ordered ZnSe0.75S0.25 (P-43m) by HSE06 (remark: doubtful: it includes the strain energy of another functional's geometry) -> energy of mixing from ZnSe and ZnS in the F-43m structure 6.271 meV/atom
Zn3Se2S (Imm2) by Stillinger-Weber (force field) -> energy of mixing from ZnSe and ZnS in the F-43m structure 5.876 meV/atom
Zn3SeS2 (Imm2) by PET-OMAD-S+D3(BJ) (machine-learned potential) -> energy of mixing from ZnSe and ZnS in the F-43m structure 4.601 meV/atom